According to HSE06, Ba2Zn2SiGe (space group #187) (at the lattice parameters of Ba2Zn2SiSn) (remark: without LO-TO splitting) has an ω_max(Γ) of 216 cm-1.
At the LDA level, InAl3N2As2 (space group #156) shows a min. optical phonon freq. at Γ (imag. as negative) of 53.67 cm-1.